the aqueous cleavage of the Ge-H bond of GeH(GeH3)2-H (a cluster model of germanium) by F⁻, 3 further explicit waters, etchant at 1 mol/L, direct path with no adduct
functional: ωB97M-V/SMD//B3LYP-D4
remark: this method missed its lab check; ωB97M-V's barriers for Ge and SiGe are far above those from measured etch rates
free energy of activation ΔG_act (25 °C, max. rise from reactants or any prior minimum): 175.8 kJ/mol
log10 of the per-bond transition state theory rate in s⁻¹ at 25 °C in 1 M etchant: -18.0
log10 k_Eyring (second order, per bond, k in L mol⁻¹ s⁻¹, dilute limit, 25 °C): -18.0

2H-molybdenum disulphide, H interstitial (H_i), 2H polytype, at the measured lattice, charge -1, Cs symmetry, local vibrational mode: the highest of 3, mainly a stretch of S-H
functional: r2SCAN
KE(defect H)/KE(mode): 0.98
normalized kinetic energy distribution (KED) weight in the mode for a neighboring S atom 1.43 Å away from the defect's H: 0.02
angle between the c axis and the displacement of the defect H atom: 51 deg

gaseous GeMe3Br, name: bromotrimethylgermane
functional: CCSD(T)//ωB97X-D3(BJ)
remark: not checked against measurements; the ion is at best metastable
vertical detachment energy (VDE) of the anion as a loosely bound fragment complex: 3.52 eV

the reaction Ru(dmbd)(CO)3(g) + H2(g) → Ru(s) + 3 C2H4(g) + 3 CO(g), dmbd: 2,3-dimethylbutadiene
functional: rev-vdW-DF2
remark: this method missed its lab check, putting depositions too far uphill
ΔEel for the reaction: 4.12 eV
Gibbs free energy of reaction at 200 °C and 1 bar partial pressure of each gas: 0.91 eV
Gibbs free energy of reaction at 300 °C and 1 bar partial pressure of each gas: 0.29 eV
Gibbs free energy of reaction at 400 °C and 1 bar partial pressure of each gas: -0.33 eV

Bi-substituted polar orthorhombic HfO2 with Bi on 12.5% of cation sites and 3.12% of the O sites vacant to compensate it, no applied stress, Hf28Bi4O62 quasirandom supercell (one configuration), homogeneous reversal via polar-spacer layer interchange
functional: r2SCAN
remark: the same calculation in r2SCAN+rVV10 missed its lab check; real films switch at far lower fields
homogeneous-switching coercive field from the path's steepest slope, forward: 10.9 MV/cm
Ec,int from the path's maximum slope, backward direction: 4.2 MV/cm

*SiH4 → *SiH3 + *H on Rh(111) predosed with silicon to 9.9 atoms nm⁻², 1.01 nm² surface supercell
functional: r2SCAN+rVV10//rev-vdW-DF2
remark: not checked against measurements; the slab's lower magnetic state isn't used
reaction energy with each species adsorbed separately: -1.36 eV

wurtzite AlN (P63mc), C on N's site next to a vacancy of N, charge +3, spin 1/2, about Cs symmetry, nucleus: N with 4 Al at 1.81 to 1.92 Å, 3.05 Å from the atom with the most spin, mean of 2 alike
functional: DD-PBE0 on HSE06 geometries
isotropic hyperfine parameter A_iso of ¹⁴N: 0.77 MHz
dipolar hyperfine coupling T of ¹⁴N (A∥ = A_iso + 2T): 0.84 MHz
quadrupolar coupling constant CQ for nitrogen-14: -0.39 MHz
local spin population from Voronoi analysis: 0.012 electrons

the gas-phase dissociation GaH3(CO)⁻ → GaH3⁻ + CO
functional: ωB97M-V//ωB97X-D3(BJ)
remark: not checked against measurements
fragmentation energy at 0 K: 0.54 eV

reaction Ti(CH3)Cp2* → TiCp2* + CH3* on Al-terminated Al3Ti(110)
functional: optB88-vdW//rev-vdW-DF2
remark: the same calculation in rev-vdW-DF2 missed its lab check; only an estimate, as no saddle converged; the top lies below the separated reactants or products
transition-state energy relative to the adsorbed reactant: 0.20 eV

amorphous indium-zinc oxide (1:2 In:Zn), nearest metal to an H on metal at an O vacancy holding two H (charge 0)
functional: LAK ΔSCF on r2SCAN geometries
remark: not checked against measurements; a learned potential made the glass
avg. ΔBE(Zn 2p) (4 Zn sites, vs. mean Zn BE of the defect-free film): 0.01 eV
Zn 2p binding energy minus its mean value in the defect-free film (minimum over 4 Zn sites): -0.24 eV
Eb(Zn 2p, highest of 4 Zn sites) − Eb(Zn 2p, defect-free film mean): 0.25 eV
Zn 2p ΔBE spread (1σ over the 4 selected sites that are Zn): 0.20 eV

rutile-structured TiO2 with 2 aluminum substituted for titanium and 1 missing oxygen atom per 16 formula units, lowest arrangement found, (101) film strained 50% of the way to the lattice of RuO2, space group P1
functional: LDA
remark: not checked against measurements; the rutile cell can't hold a distortion that may lower it; for one orientation of the dopants
energy cost of straining the stress-free cell: 2.3 meV per formula unit
average biaxial stress (+ tensile, − compressive): -1.8 GPa
εin-plane imposed through the basal lattice constant (tensile strain positive): -1.17 %
in-plane misfit strain from the c lattice constant (tensile positive): 2.83 %

InGaZnO4 (R3m) with Ti on 25% of the Zn sites (3.1×10²¹ cm⁻³), crystal with Ga and Zn in separate layers, periodic array of neutral dopants, at the undoped r2SCAN lattice, no spin-orbit coupling
functional: r2SCAN
remark: not checked against measurements
computed undoped host band gap: 1.748 eV

Sr-substituted polar orthorhombic Hf0.5Zr0.5O2 with Sr on 3.12% of cation sites and 1.56% of the O sites vacant to compensate it, (111) film, -1% epitaxial strain, one Zr16Hf15SrO63 SQS supercell
functional: r2SCAN+rVV10
average volume per cation: 33.38 Å³
average polar anion displacement relative to the fluorite structure: 0.288 angstrom
average in-plane stress (positive = tensile, negative = compressive): -3.8 GPa

gas-phase reaction AlH2(CH3) → AlH(CH2) + H2
functional: transition-state theory on ωB97M-V//PBE0-D3(BJ) with Lindemann falloff
remark: this method missed its lab check on main-group rates
log10 of the rate coefficient in s⁻¹ at 300 °C with N2 as bath gas at 100 Pa: -14.5

bare W(110) surface, reaction Mo(NtBu)2(NMe2)2 → Mo(NtBu)2(NMe2)* + NMe2* (Mo(NtBu)2(NMe2)2 = bis(tert-butylimido)bis(dimethylamido)molybdenum) at a full inhibitor layer of bis(dimethylamino)dimethylsilane (bound by SiMe2(NMe2)2 → SiC4H12N* + C2H6N*; 1.3 per nm²), surface cell area 1.48 nm², p = 10 Pa
functional: transition-state theory on optB88-vdW//r2SCAN+rVV10
remark: not checked against measurements; a product has no bond to the surface, and might desorb; the inhibitors move aside, over an unknown barrier; with estimated vibrations
log10 of the reverse rate constant in s⁻¹ at 250 °C: -10.9

gas-phase dissociative electron attachment e⁻ + InH2(iPr) → InH2 + iPr⁻
functional: CCSD(T)//ωB97X-D3(BJ)
remark: not checked against measurements
thermochemical threshold Eth(0 K): 2.59 eV

gaseous SO(OH)2, name: sulfurous acid
functional: r2SCAN-D4//ωB97X-D3(BJ)
remark: this method's mean absolute error is over its lab check's limit
vertical IP: 10.83 eV

isolated system of two neutral boron atoms, lowest state found, referenced to the free atoms
functional: scalar-relativistic CCSD(T)
remark: not checked against measurements
interaction energy ΔE_int at 1.2 Å: 0.296 eV
interaction energy ΔE_int at 1.3 Å: -1.415 eV

perovskite SrTiO3 supercell of 4 formula units with 2 Ti replaced by Er and 1 O removed, lowest in energy of the configurations tested, no applied stress, space group Pm, referred to pseudocubic axes a ≤ b ≤ c
functional: PBEsol on r2SCAN+rVV10 geometries
remark: not checked against measurements
average strontium Born charge along a: 2.29 e
⟨Z*bb⟩ of Sr: 2.58 e
average dynamical effective charge of strontium in the c direction: 2.58 e
average titanium Born charge along a: 5.33 e
⟨Z*bb⟩ of Ti: 5.36 e
average dynamical effective charge of titanium in the c direction: 3.43 e

gas-phase dissociation Co(CO)2(NO)(CNMe)⁻ → Co(CO)(NO)(CNMe)⁻ + CO, CNMe: methyl isocyanide
functional: ωB97M-V//ωB97X-D3(BJ)
remark: not checked against measurements; the double hybrid and the other functionals disagree; spin-contaminated
fragmentation energy at 0 K: 0.61 eV

gas-phase dissociative ionization e⁻ + AlCpH → AlCp⁺ + H + 2 e⁻
functional: r2SCAN-D4//ωB97X-D3(BJ)
remark: not checked against measurements
thermochemical threshold Eth(0 K): 8.73 eV

conversion of surface-bound cyclo[C(CHCH2)CHCHCHCHCH] to cyclo[C(CHCH)CHCHCHCHCH] by O adatoms, with OH* as co-product, on Mo(111)
functional: rev-vdW-DF2
remark: not checked against measurements
reaction energy with each species adsorbed separately: 0.59 eV

amorphous In-Ga-Zn oxide (In:Ga:Zn = 3:1:2), In atom (bonded to 6 O; 2.59 Å from the defect) at an O vacancy holding one H (charge +1; as H on metal; the missing O was bonded to 3 In and 1 Zn; nearest metals Zn at 1.8 Å, In at 2.1 Å, In at 2.5 Å, In at 2.6 Å and Zn at 3.6 Å)
functional: r2SCAN
remark: not checked against measurements; a learned potential made the glass; without the cell's charged background, about 0.2 eV higher per unit of positive charge; with the core hole its sign may differ
initial-state In 1s core-level binding energy shift relative to the In average in the defect-free film: 0.06 eV
initial-state contribution to the In 1s binding energy shift, referenced to the same atom with no defect present: 0.22 eV

isolated neutral O–Pt diatomic system, lowest state found, referenced to the free atoms
functional: scalar-relativistic PBE0
remark: not checked against measurements
interaction energy ΔE_int at 0.2 Å: 9728.9 eV
interaction energy ΔE_int at 0.25 Å: 6004.0 eV
interaction energy ΔE_int at 0.3 Å: 3887.8 eV
interaction energy ΔE_int at 0.35 Å: 2596.7 eV
interaction energy ΔE_int at 0.4 Å: 1799.3 eV
interaction energy ΔE_int at 0.45 Å: 1285.8 eV

gas-phase ion-pair formation e⁻ + GeH2(NMe2)2 → GeH2(NMe2)⁺ + NMe2⁻ + e⁻
functional: r2SCAN-D4//ωB97X-D3(BJ)
remark: not checked against measurements
thermochemical threshold Eth(0 K): 8.81 eV

beta-gallium(III) oxide (#12), N dopant on an O site (N_O), O site surrounded by 3 Ga atoms averaging 1.87 Å away, m_tot(q = 0) = 1 μB, m_tot(q = -1) = 0 μB, q = -1 not in its ground-state configuration
functional: HSE06
remark: the host also self-traps holes; such barriers missed their lab check, and real ones can be far lower
classical hole capture barrier at charge -1 from the configuration coordinate diagram: 0.94 eV
hole capture barrier from Marcus theory (initial charge state -1): 0.78 eV

HfO2/Si(001) interface with a nearby oxygen vacancy, in amorphous HfO2, 0.3 Å from interface 1 (HfO2 on the top Si(001) surface), site bonded to 1 Hf and 2 Si
functional: HISS
remark: one site in one model; a metastable level in HSE06; a lower structure may be missing; the same calculation in HSE06 missed its lab check
+2/+1 CTL with respect to the VBM of Si: 0.26 eV

amorphous indium-gallium oxide (1:5 In:Ga), Ga atom (neighbours O at 1.82, 1.83, 1.84 and 1.88 Å; nearest metal Ga at 3.03 Å; 3.05 Å from the defect) at interstitial H (charge 0; as H on metal; nearest metals Ga at 2.1 Å, Ga at 2.1 Å, Ga at 2.6 Å, Ga at 3.0 Å and Ga at 3.1 Å)
functional: r2SCAN
remark: a learned potential made the glass; this form is never the stable one in HSE06
Ns↑ − Ns↓ in the atom's PAW sphere: -0.001 electrons
p component of the local spin magnetization in the PAW sphere: -0.001 electrons
d-orbital spin population in the atom's PAW sphere: 0.001 electrons

BePd2 (#139), cell and coordinates from the r²SCAN meta-GGA
functional: LAK + Boltzmann transport with a constant mean free path
remark: the same calculation in r2SCAN missed its lab check; a component's sign depends on the scattering that is assumed
ordinary RH at 295 K (H ∥ a, low-field limit, negative if electron-like): -0.816 ×10⁻¹⁰ m³/C
low-field ordinary Hall coeff. (295 K, B ∥ c, n-type negative): 0.298 ×10⁻¹⁰ m³/C
direction-averaged ordinary low-field Hall coefficient RH at 295 K (negative for electrons): -0.445 ×10⁻¹⁰ m³/C

ordered Hf0.5Zr0.5O2 (#7), interstitial Br (Br_i) diffusion, an ordered alloy, path: the lowest for long-range travel along one line, charge +1
functional: r2SCAN
remark: a rival form or path lies close; not checked against measurements
activation energy for migration under hydrostatic strain, volume change -1.5%: 1.099 eV
activation energy for migration under hydrostatic strain, volume change +1.5%: 1.155 eV
hopping barrier for (001) biaxial strain of -2%: 0.858 eV
hopping barrier for (001) biaxial strain of +2%: 1.342 eV
Em under [100] uniaxial stress at -1% strain: 1.092 eV
Em under [100] uniaxial stress at +1% strain: 1.158 eV

α-quartz silica (#154), Al–C complex (Al_Si–C_O), charge +1, C1 symmetry, local vibrational mode: the only one, mainly a stretch of O-C
functional: HSE06 at r2SCAN's lattice
remark: its lab check passed, but had no case like this
harmonic vibrational frequency: 1520 1/cm

Pca2_1 ZrO2 (101) slab in vacuum (8 cation layers), polar axis along c, NH substituted for O, 3 per face per 37 Å² cell, face polarity as cut
functional: r2SCAN+rVV10
remark: not checked against measurements; the film left that phase as it relaxed, and what it became depends on the search; sensitive to the arrangement of H
ΔE_vac (P+ surface minus P− surface): 0.00 eV